First-principles data

crystal & symmetry & functional & result \\
\hline
SrYCuS$_2$Se & Cmcm, orthorhombic & HSE06 & computed E$_g$ (direct) 2.286 eV \\
NdNiAl$_2$ & Cmcm, orthorhombic & PBEsol & DOS within ~0.2 eV of E$_F$ 2.164 states/eV per atom; spin polarisation in the vicinity of the Fermi level 71.66 %; highest spin moment of any atom 3.114 μB \\